formula & space group & system & method & remark & result \\
\hline
hexagonal lanthanum oxide & P-3m1, #164 & C hopping between interstitial positions, path: the lowest for long-range travel within one plane, charge -2 & DFT (PBEsol) & a rival form or path lies close; not checked against measurements & migration volume ΔVm = ∂Em/∂P 4.4 Å3; dE_m/dε for in-plane biaxial strain, (001) plane (ε > 0 in tension) 135 meV/%; (∂Em/∂ε)_min over orientations, uniaxial stress along [100], tension positive -46 meV/%; maximum strain derivative of the migration barrier over orientations, uniaxial stress along [100] (tensile strain positive) 63 meV/% \\
gallium arsenide & - & P hopping between interstitial positions, path: the lowest for long-range travel, charge -1 & HSE06 hybrid DFT & the same calculation in r2SCAN missed its lab check & migration volume ΔVm = ∂Em/∂P 1.4 Å3; dE_m/dε for in-plane biaxial strain, (001) plane (ε > 0 in tension, min. over orientations) -36 meV/%; strain derivative of the migration barrier for biaxial strain in the (001) plane (tensile positive), maximum over orientations 50 meV/%; (∂Em/∂ε)_min over orientations, uniaxial stress along [110], tension positive -38 meV/%; maximum strain derivative of the migration barrier over orientations, uniaxial stress along [110] (tensile strain positive) 87 meV/% \\
ferroelectric orthorhombic hafnium oxide & - & vacancy-assisted diffusion of substitutional C on O sites, path: the lowest for long-range travel along one line, charge 0 & DFT (PBEsol) & a rival form or path lies close; not checked against measurements & migration volume ΔVm = ∂Em/∂P 4.6 Å3; dE_m/dε for in-plane biaxial strain, (001) plane (ε > 0 in tension) -193 meV/%; slope of the hopping barrier versus tensile strain for uniaxial loading along [100] -75 meV/% \\
rhodium & - & O hopping between interstitial positions, path: the lowest for long-range travel & DFT (PBEsol) & this method missed its lab check & migration volume ΔVm = ∂Em/∂P 0.6 Å3; dE_m/dε for in-plane biaxial strain, (111) plane (ε > 0 in tension, min. over orientations) -138 meV/%; strain derivative of the migration barrier for biaxial strain in the (111) plane (tensile positive), maximum over orientations 24 meV/%; slope of the hopping barrier versus tensile strain for uniaxial loading along [100] -4 meV/% \\